Calculated properties

Al2O3(0001) (α phase, clean surface), O atom (in Cl2OW; bonded to W) of reacted WOCl4 (split into Cl2OW (on Al and O) and 2 × Cl (on Al)), at a coverage of 0.73/nm² by r²SCAN+rVV10 (remark: other products may be lower) -> d(O–W) 1.68 Å, vertical position with respect to the top non-H surface atom prior to adsorption 2.4 Å